Computed values

a mean-field microkinetic model on RPBE//rev-vdW-DF2 (worse than guessing on published processes) gives thermal ALD of NiSi on Ni/Si-terminated NiSi(010) (axis lengths b < a < c) by sequential exposure to Ni(Me-amd)2 and SiH2Cl2 (doses: 10 Pa for 2 s then 100 Pa for 10 s, with 5 s purges, Me-amd: N,N'-dimethylacetamidinate) (remark: this model missed its lab check; may include a sideways shift of the top layer, which this method favours; growth from the precursor alone may be false; the precursor already loosens a ligand as it lands; the model has no sink for the precursor's carbon, so any that stays limits growth; some by-products' volatility is assumed; saturation is unsure, as dense layers rebuild the surface; unlimited, CVD-like growth from an endless supply of gas, off the film's composition, with solid C favoured; not yet steady) a net Ni growth per cycle (300 °C) of 100 atoms/nm² and a net Si growth per cycle (300 °C) of 0.30 atoms/nm².